Calculations on a surface Pd atom (bonded to H and 9 Pd; level with the adsorbate-free surface's top heavy atom; one of 6 alike) beside reacted trisilylamine (split into H6NSi3 (on Pd) and 3 × H (on Pd)) on clean Pd(111) surface (θ = 0.95 nm⁻²) with RPBE ΔSCF on r²SCAN+rVV10 geometries (remark: its lab check passed, but had no case like this; other products may be lower) yield a Pd 3d5/2 binding energy (referenced to the Fermi level, calibrated to one measured line) of 335.05 eV and a Pd 3d5/2 chemical shift referenced to the substrate's own Pd 3d5/2 line of -0.04 eV.